Simulation summary

| Formula | Space group | System | Functional | Electron affinity (EA) [eV] | lab value |
|---|---|---|---|---|---|
| Li2NbO3 | C2/m | (010) slab, 4.4 Å thick film | r²SCAN+D3(BJ)-ATM | 2.25 | - |
| aluminum(III) oxide | P21/c | (001) slab, 5.0 Å thick film | HSE06 hybrid DFT | 2.51 | Al2O3 (phase not stated): electron affinity = 1.92 eV |
| BrHK2S | P21/m | (010) slab, 7.2 Å thick film | mBEEF | 1.64 | - |
| IrSiTe | P21/c | (100) surface, 17.3 Å film | TASK | 4.31 | - |
| AlGa2N3 | C2221 | (110) slab, 8.5 Å thick film | r2SCAN meta-GGA | 5.66 | - |
| zinc(II) bromide | I-42d | (110) slab, 8.2 Å thick film | HSE12 | 3.28 | - |
| BiKTe2 | R-3m | (11-20) slab, 4.5 Å thick film | r²SCAN+D4 | 2.77 | - |
| CdPb2S5Sn2 | R-3m | (11-20) slab, 4.1 Å thick film | DFT-LDA | 3.63 | - |
| Ga5P3As2 | Imm2 | (100) surface, 7.8 Å film | HISS | 3.84 | - |
| MgCd2HgTe4 | P3m1 | (11-20) surface, 4.6 Å film | DFT (PBEsol) | 3.35 | - |
| Ga5P4Sb | I-4 | (100) surface, 13.2 Å film | DFT (PBEsol) | 3.74 | - |
| BaClO2Sb | Cmcm | (100) slab, 11.6 Å thick film | r2SCAN meta-GGA | 2.70 | - |